Computed values

| crystal | system | method | remark | result |
|---|---|---|---|---|
| α-cristobalite SiO2(101) terminated by 4.9 non-geminal single silanol groups per nm² | reaction O-SiMe3* + [AlMe2(OiPr)]2 → O-Al2Me3(OiPr)2* + SiMe4 (inhibitor's displacement; following O-H* + SiMe3(NMe2) → O-SiMe3* + HNMe2; the grafted Si is bonded to one O of the surface), 1.63 nm² surface cell | RPBE//r2SCAN+rVV10 | not checked against measurements | ΔE_ads before reaction (negative if bound) 0.50 eV; reaction energy with both reactants and products at infinite separation -0.19 eV; energy change from the separated reactants to the separated products, at the energetically preferred site found -0.36 eV; energy of the adsorbed products relative to the separated reactants, before desorption 0.09 eV; energy cost of desorbing the gaseous product from the surface -0.28 eV |
| Ge(100)-(2×1), with one OH and one H on each dimer, and every OH on the same side of the row | reaction O-H* + SiH3(NiPr2) → O-SiH3* + HNiPr2 (first ligand exchange), 1.28 nm² cell | ωB97M-V//r2SCAN+rVV10 with a CCSD(T) cluster correction | not checked against measurements | ΔE_ads before reaction (negative if bound) -0.78 eV; reaction energy with both reactants and products at infinite separation -0.75 eV |
| H-covered Si(001)-2×1, with one C atom just under the site | reaction PH3(g) + H* → PH2* + H2(g) (exchange with a surface group; the two bonds swap partners) at a surface Si atom, 2.36 nm² cell | rev-vdW-DF2//r2SCAN+rVV10 | not checked against measurements | ΔE_ads before reaction (negative if bound) -0.20 eV; reaction energy with both reactants and products at infinite separation -0.26 eV; energy of the adsorbed products relative to the separated reactants, before desorption -0.31 eV; energy cost of desorbing the gaseous product from the surface 0.05 eV |
| bare Si(100), with buckled dimers (p(2×2)) | reaction GaMe3 → GaMe2* + Me* (dissociative adsorption), 1.18 nm² supercell | RPBE//r2SCAN+rVV10 | not checked against measurements | pre-reaction adsorption energy (negative = energetically favorable) 0.22 eV; final-state energy referenced to the separated reactants -1.90 eV |